Simulation summary

When rhombohedral Al2NP in R3m, rhombohedral ((0001) biaxial strain, ε = -3%) is calculated with r2SCAN meta-GGA, the volume is 14.3 Å³/atom.
When tetragonal In2WTi5 in I4/mmm, tetragonal is calculated with vdW-DF3-opt1, the D(E) averaged from about 0.2 eV below to about 0.2 eV above E_F is 1.141 states/eV per atom.